DFT results

Within DFT-r2SCAN, O vacancy with added N near the amorphous ZrO2/amorphous Al2O3 interface (0.1 Å into the amorphous Al2O3 from interface 1) (remark: one site in one model; a metastable level in HSE06; includes a wider rearrangement of the stack; the same calculation in HSE06 missed its lab check) is found to have an ε(0/-1) − E_VBM, a-ZrO2 of 1.38 eV.